r²SCAN gives an O atom (bonded to 2 In, 1 Ga and 1 Zn; 3.47 Å from the defect) at an O vacancy holding one H (charge +1; as H on metal; the missing O was bonded to 2 In and 2 Ga; nearest metals Ga at 1.9 Å, In at 2.2 Å, Ga at 2.6 Å, In at 2.8 Å and In at 3.5 Å) in amorphous InGaZnO4 (cooled at 270 K/ps) (remark: such values missed their lab check; a learned potential made the glass) a ¹⁷O quadrupole coupling C_Q (eQV_zz/h) of -2.74 MHz and an asymmetry parameter η of the electric field gradient tensor of 0.70.